Computed values

- CuZnTi(PO4)3 (space group R3c, rhombohedral): r²SCAN mean atomic volume 11.8 Å3/atom
- SrLa2YRu (space group P4/mmm, tetragonal): r²SCAN unsigned quadrupole coupling constant (QCC) of Ru 44.1 MHz, maximum ruthenium nuclear quadrupole resonance (NQR) frequency 13.2 MHz
- Ta2FeRh (space group P4/mmm, tetragonal): r²SCAN ρλ along the worst axis 25.4 ×10⁻¹⁶ Ω m², spin polarization P of the electric current 4 %
- DyAl3C3 (space group P63/mmc, hexagonal): r²SCAN (remark: 4f levels left out) dE_g/dP -11.0 meV/GPa, calculated change in band gap per unit volumetric strain 1.86 eV, calculated slope of the minimum direct gap vs. ln(V/V_0) 2.09 eV, K 169 GPa
- Co3Ir (space group Pmmn, orthorhombic): r²SCAN ρλ along the worst axis 10.7 ×10⁻¹⁶ Ω m², spin polarization P of the electric current 29 %
- Sr2Pt4AuGe3 (space group P-4m2, tetragonal): r²SCAN ρλ along the worst axis 31.4 ×10⁻¹⁶ Ω m²
- Mo4P3 (space group Pnma, orthorhombic): r²SCAN colour parameter L* 78, a* coordinate in CIELAB color space 1, colour coordinate b* 1, CIELAB chroma C* 1
- manganese diboride (space group Pmmn, orthorhombic): r²SCAN mean atoms-in-molecules (AIM) basin volume for Mn 8.8 Å3, mean atoms-in-molecules (AIM) basin volume for B 7.3 Å3
- SrSnSe2F (space group P4/nmm, tetragonal): r²SCAN mean atoms-in-molecules (AIM) basin volume for Sr 17.1 Å3, mean atoms-in-molecules (AIM) basin volume for Sn 22.2 Å3, mean atoms-in-molecules (AIM) basin volume for Se 34.0 Å3, mean atoms-in-molecules (AIM) basin volume for F 13.7 Å3
- Fe6GeSi (space group P4/mmm, tetragonal): r²SCAN interband ε_2 at 0.5 eV 23, interband ε_2 at 0.75 eV 11, interband ε_2 at 1 eV 9.1, interband ε_2 at 1.25 eV 15, interband ε_2 at 1.5 eV 22, interband ε_2 at 2 eV 19
- Rb2Na2PaSe4 (space group C2/m, monoclinic): HSE calculated band gap 2.48 eV
- K2Na3TlCl6 (space group C2/m, monoclinic): r²SCAN+rVV10 VBM-referenced center of mass of the occupied Cl 3p partial DOS -1.73 eV
- SiAs (space group Cmc21): r²SCAN+rVV10 hole density-of-states effective mass 1.9 m_e, VB effective density of states at 300 K 6.6e+19 cm^-3, energy separation ΔE to the next valence band 0.06 eV
- Li5Pd6Ge (space group Cmmm, orthorhombic): r²SCAN interband ε_2 at 3 eV 8.6, interband ε_2 at 5 eV 4.0
- Rb2Li2PbO4 (space group C2/m, monoclinic): r²SCAN energy separation ΔE to the next valence band 0.11 eV
- Ca2Au4InAl3 (space group P-4m2, tetragonal): r²SCAN λ at the reflectance dip 600 nm, reflectance R(λ_dip) 66 %
- CH6O8P2Pu (space group P21/c, monoclinic): r²SCAN+rVV10 mean net atomic charge of Pu from Bader analysis 2.68 e, mean net atomic charge of H from Bader analysis 0.45 e, mean net atomic charge of C from Bader analysis -1.37 e, mean net atomic charge of P from Bader analysis 3.69 e, mean net atomic charge of O from Bader analysis -1.42 e
- EuIr2Si2 (space group I4/mmm, tetragonal): r²SCAN maximum integrated spin magnetization within an atomic sphere 6.68 Bohr magnetons
- U2Cu4As5 (space group I4/mmm): r²SCAN maximum integrated spin magnetization within an atomic sphere 2.26 Bohr magnetons
- filled skutterudite CeRu4P12: r²SCAN bulk modulus divided by modulus of rigidity 1.46, longitudinal speed of sound 7.58 km/s, S-wave velocity V_S 4.54 km/s, average acoustic velocity 5.02 km/s, θ_D 600 K, κ_L,min 1.5 W m⁻¹ K⁻¹
- TlSn2Cl5 (space group I4/mcm): r²SCAN+rVV10 NN Sn–Cl separation 2.60 Å, NN Tl–Cl separation 3.35 Å
- TaCoP2 (space group Pnma, orthorhombic): r²SCAN mean atomic volume 13.4 Å3/atom
- AgIn3Sn (space group Fmmm): r²SCAN D(E_F) with spin-orbit interaction 0.41 per eV per atom
- Ca3YZn4 (space group P4/mmm, tetragonal): r²SCAN mean net atomic charge of Ca from Bader analysis 1.29 e, mean net atomic charge of Y from Bader analysis 1.48 e, mean net atomic charge of Zn from Bader analysis -1.34 e